crystal	space group	system	method	remark	result
SnZnMn6N2	P4/mmm	-	GGA-PBEsol	-	density 8.367 g/cm³; mean distance to the nearest neighbour 2.034 Å; lattice constant a 3.776 Å; lattice constant c 7.542 Å; mean distance from the Sn site to its 12 nearest neighbours 2.689 Å
B2PAs	R3m	ε_biax = +2.4% in the (10-10) plane	DD-PBE0	-	theoretical band gap 1.3 eV
Ni2PtCoSi4	Pm	+2% strain along [100], no Poisson relaxation	GGA-PBEsol	doubtful	energy relative to the unstrained cell 4.618 meV/atom
AlMo	R-3m	-	r²SCAN	-	density 6.605 g/cm³; mean distance to the nearest neighbour 2.774 Å; lattice constant a 2.818 Å; lattice constant c 13.48 Å; shortest distance from Mo to another atom 2.774 Å
Ag4Ni2PtCo	I4mm	-	EAM (force field)	-	elastic constant C44 71.91 GPa; Poisson's ratio (Hill average) 0.351; longitudinal speed of sound in a polycrystal 4.359 km/s; transverse speed of sound in a polycrystal 2.088 km/s; elastic Debye temperature 286.2 K
Ir2Bi2O7	Fd-3m	uniaxially strained by -1.6% along [111]	PET-MAD-S 1.6 (machine-learned potential)	-	volume 13 Å³ per atom
ordered InAs0.25Sb0.75	Pmm2	-	r²SCAN	-	lattice constant a 4.556 Å; lattice constant b 9.134 Å; lattice constant c 6.438 Å; density 5.574 g/cm³; mean distance to the nearest neighbour 2.748 Å
YAsTe	Pnma	+1.5% shear strain between [001] and [100]	GGA-PBEsol	-	energy relative to the unstrained cell 0.281 meV/atom; shear stress 0.320 GPa
TiAlNaSe4	I-4	-	optB88-vdW	-	volume 29 Å³ per atom
HfSn2SSe5	P3m1	-0.75% uniaxial strain along [1-100]	vdW-DF	-	theoretical band gap 0.7 eV
Pt2ZrSi2	I4/mmm	-	r²SCAN	without LO-TO splitting	top optical phonon 539 cm⁻¹
SnNa2MgS4	P-42m	keeping the MgAg2SnS4 lattice	evGW@r2SCAN	-	theoretical smallest direct gap 4.453 eV
Bi2Zn2Ba	I4/mmm	-	BEEF-vdW	-	volume 30 Å³ per atom
PbHgZn2Se4	P3m1	-	SCAN	doubtful: the cell isn't fully relaxed	hole mass (harmonic mean over directions) 0.642 m_e
cubic perovskite KYbF3	Pm-3m	-	r²SCAN	doubtful	hole mass (harmonic mean over directions) 1.236 m_e
NiAuBaF6	C2	-	r²SCAN	doubtful: the cells may be in different spin or electronic states, so their differences needn't come from the stated change	theoretical band gap 0.8 eV
ordered Cd0.5Mg0.5O	I-42d	-	LDA+U	-	mean electron mass 0.23 electron masses
Ga2Pb	I4/mmm	-	r²SCAN	-	elastic constant C33 57.58 GPa; elastic constant C44 4.20 GPa; Poisson's ratio (Hill average) 0.455; longitudinal speed of sound in a polycrystal 2.533 km/s; transverse speed of sound in a polycrystal 0.729 km/s; elastic Debye temperature 87.19 K
Mg4Ta2Pd3Ir3	P4/mmm	-	r2SCAN+rVV10	-	density of states within about 0.4 eV of the Fermi level 0.507 states/eV per atom
C4H8N2S2	C2/c	at 6 GPa	r2SCAN+rVV10	-	hole mass (harmonic mean over directions) 2.136 m_e
Mn2MgSSe2	Imm2	-	GGA-PBEsol	not the ground state	net moment 1.7 μB per atom
IrHgO4	P2/m	-	GGA-PBEsol	-	mean distance from the O site to its 3 nearest neighbours 2.099 Å
AgSrO2	Cmmm	-	vdW-DF-cx	-	theoretical band gap 0.0 eV
NiIrBa2O6	Fm-3m	-	CHGNet 0.3.0 (machine-learned potential)	-	volume 14 Å³ per atom